Computed values

[RPBE] NbMoN2 (space group P63/mmc), (0001) biaxial strain, ε = -1.5%: DOS within ~0.2 eV of E_F = 0.318 states/eV per atom
[PET-OMat-S (machine-learned potential)] ordered Sn2.5Si1.5C (space group Cm): cell volume per atom = 21.6 A^3/atom
[DFT (PBEsol)] TiAl (space group P2/m): cell volume per atom = 15.9 A^3/atom
[DFT (PBEsol)] Ti2Fe4SnC (space group R-3m): ΔH_f = 0.09 eV per atom
[DFT (PBE)] CdMnCl4, sheet (remark: doubtful): hole effective mass (harmonic mean over directions) = 1.429 m0
[PET-OMat-S (machine-learned potential)] GaAs (space group P63/mmc): polycrystalline shear modulus in the Voigt-Reuss-Hill approximation = 11.59 GPa, E_Hill = 33.05 GPa, relative energy vs. the wurtzite polymorph = 328.2 meV per atom, VRH Poisson's ratio = 0.425, longitudinal sound speed in the polycrystalline material = 3.827 km/s, isotropic aggregate V_S = 1.378 km/s; vs expt.: GaAs (F-43m): Young's modulus 117 GPa, Poisson's ratio 0.24, transverse speed of sound 3.35 km/s (single crystal, 300 K, piezoelectrically active shear mode); GaAs (cubic, F-43m): longitudinal speed of sound 5.2 km/s; GaAs (phase not stated): shear modulus 46.6 GPa (isotropic average)
[DFT (PBEsol)] IrMoO5 (space group Amm2), (001) biaxial strain, ε = +1.2%: cell volume per atom = 13.2 A^3/atom
[DFT (r2SCAN)] Na4SnO3 (space group Cc): ΔH_f = -1.58 eV per atom